According to r²SCAN+U, gamma-LiFeO$_2$ (space group I4$_1$/amd) has a total magnetic moment per atom of 0.00 μ_B/atom. According to r²SCAN, HfTi$_2$SiC$_2$ (space group P6$_3$/mmc) (rich: C) has a surface formation energy of the most favourable termination of the easiest face at the C-rich extreme of 2.03 J m⁻² and a C-rich-limit work function ϕ of the energetically favoured termination of the easiest-to-form face of 3.93 eV. According to r²SCAN, Mn$_{13}$Ge$_2$(1$\bar{1}$0) (space group P$\bar{1}$) has a work function φ of 3.60 eV. At the r²SCAN+rVV10 level, In2Ge2O7 (space group P21/c) shows a total magnetic moment per atom of 0.00 μ_B/atom. At the r²SCAN+rVV10 level, Ag$_2$CdSiTe$_2$Se$_2$ (space group C2) shows a bulk modulus of 45 GPa. According to r²SCAN, Mg$_4$Ti$_3$N$_4$ (space group P$\bar{3}$m1) has a volume per atom of 12.7 Å³ per atom. According to r²SCAN, ReIrAl$_3$ (space group P4/mmm) (remark: the magnetic order is undecided) has a largest local moment of 0.47 Bohr magnetons, a net magnetization of 0.07 T, a magnitude of the spin polarisation P at the Fermi energy of 43 % and an E(lowest non-FM order) − E(FM) of 0.0 meV per magnetic atom. At the r²SCAN level, Zr$_2$Ir(310) (space group I4/mcm) shows a surface energy of 1.94 J m⁻². At the r²SCAN level, YNbO$_4$ (space group P2/c) shows a total magnetic moment per atom of 0.00 μ_B/atom. At the r²SCAN+rVV10 level, CrMoO6 (space group P21/c) shows a volume per atom of 13.2 Å³ per atom. At the r²SCAN level, Y2Al25N27 (space group P3m1) shows a mass density of 3.51 g/cm^3, an energy above the lowest-energy combination of other phases of 66 meV/atom and a cohesive energy of the solid of 5.80 eV/atom. According to r²SCAN+rVV10, KBa7Sb3Te3 (space group R3) has a volume per atom of 40.5 Å³ per atom.